Calculations on a (0001)-oriented MnSn(BO3)2 surface (R-3) (a half-occupied layer of Mn termination above BO3, from the bulk band edges) with r2SCAN+U yield an electron affinity of 1.83 eV.

With HSE06, we obtain for a (01-12) slab of barium scandium oxide (Ba3Sc4O9) (R-3m) (a half-occupied layer of BaO termination above O, from the bulk band edges) an electron affinity of 0.06 eV.